Computed values

[r²SCAN molecular dynamics] m-HfO2(-111) bearing 2.3 nm⁻² terminal and 2.3 nm⁻² bridging OH, then dosed with 6.1 nm⁻² HCl, recoil ejection of HCl from the surface, 0.3374 eV recoil of HCl as a whole along the outward surface normal, no covalent bonds to the surface, Cl outermost, 1.31 nm² cell, 0 K, single trajectory: vertical displacement of HCl at 40.3 fs = 0.52 angstrom, vertical displacement of HCl at 85.3 fs = 1 angstrom, vertical displacement of HCl at 142.3 fs = 1.51 angstrom